We ran r²SCAN on Sc12Co5In [Immm] and found that its elongation of the equilibrium shape is 1.01, its flatness of the equilibrium shape is 1.113, its share of the equilibrium shape on its main form of face is 15 %, its mean surface energy of the equilibrium shape is 1.44 J/m², its formation energy of a 5 nm particle is -0.025 eV per atom and its sphericity of the equilibrium shape is 0.97.
When titanite-type CaSi2O5 [C2/c] is calculated with r2SCAN+rVV10, the elongation of the equilibrium shape is 1.06, the flatness of the equilibrium shape is 1.72, the share of the equilibrium shape on its main form of face is 36 %, the mean surface energy of the equilibrium shape is 1.17 J/m², the formation energy of a 5 nm particle is -3.086 eV per atom and the sphericity of the equilibrium shape is 0.875.
When Ca5Ir19P12 [P-62m] is calculated with r²SCAN, the elongation of the equilibrium shape is 1, the flatness of the equilibrium shape is 1.11, the share of the equilibrium shape on its main form of face is 38 %, the mean surface energy of the equilibrium shape is 1.468 J/m², the formation energy of a 5 nm particle is -0.629 eV per atom and the sphericity of the equilibrium shape is 0.96.
When MoO6Sc3 [R-3] is calculated with r2SCAN+U, the elongation of the equilibrium shape is 1, the flatness of the equilibrium shape is 1.04, the mean surface energy of the equilibrium shape is 1.50 J/m², the formation energy of a 5 nm particle is -3.280 eV per atom and the sphericity of the equilibrium shape is 0.94.